{"compound": "diamond (C)", "system": "complex of N on a lattice site and S on a lattice site, charge 0, spin 1/2, about Cs symmetry, nucleus: C with 4 C at 1.51 to 1.55 Å, 3.95 Å from the atom with the most spin", "method": "DD-PBE0 on HSE06 geometries", "remark": "this charge is never the stable one", "isotropic ¹³C hyperfine coupling a [MHz]": 36.6, "axial ¹³C hyperfine coupling b (A∥ = a + 2b) [MHz]": 1.12, "net spin on the atom (in its Voronoi cell) [electrons]": 0.014}
{"compound": "beta-SiC", "system": "Cu replacing Si, 3C polytype, charge -2, spin 1/2, about C1 symmetry, nucleus: C with 4 Si at 1.87 to 1.91 Å, 4.76 Å from the atom with the most spin, the higher in isotropic coupling's size of 2 such", "method": "PBEsol on HSE06 geometries", "isotropic ¹³C hyperfine coupling a [MHz]": 8.66, "axial ¹³C hyperfine coupling b (A∥ = a + 2b) [MHz]": 2.14, "net spin on the atom (in its Voronoi cell) [electrons]": 0.020}